r2SCAN gives Br-doped SnO₂ (P42/mnm, 2.08% of O sites substituted, 1.1×10²¹ cm⁻³) (periodic array of neutral dopants, at the undoped r2SCAN lattice, a competing form, site symmetry mm2) (remark: not checked against measurements) an energy relative to the preferred form with site symmetry m of 0.05 eV, an average Br nearest-neighbor distance of 2.438 Å, a shortest nearest-neighbour bond length at the bromine atom of 2.392 Å, a maximum Br–ligand bond length of 2.461 Å and a Br offset from the regular lattice position of 0.09 Å.
r2SCAN predicts that 4H-SiC (P63mc) doped with 7.6×10²⁰ cm⁻³ N (1.56% of the Si sublattice) (periodic array of neutral dopants, site beside 4 C (quasi-cubic), at the undoped r2SCAN lattice, lowest competing form, moved to the site beside 4 C (hexagonal), site symmetry m) (remark: not checked against measurements) has an energy relative to the preferred form with site symmetry m of 0.02 eV, an average N nearest-neighbor distance of 1.807 Å, a shortest nearest-neighbour bond length at the nitrogen atom of 1.595 Å, a maximum N–ligand bond length of 2.438 Å, a N offset from the regular lattice position of 0.34 Å and a total magnetization per dopant atom of 1 μ_B.
r2SCAN predicts that nitrogen-doped Si₃Ge (P-4m2) containing 7.5×10²⁰ cm⁻³ of substitutional N_Si (2.08% of that sublattice) (ordered alloy, periodic array of neutral dopants, site beside 4 Si, at the undoped r2SCAN lattice, lowest competing form, site symmetry -42m) (remark: not checked against measurements) has an energy relative to the preferred form with site symmetry m of 0.32 eV, an average N nearest-neighbor distance of 2.040 Å and a N offset from the regular lattice position of 0.00 Å.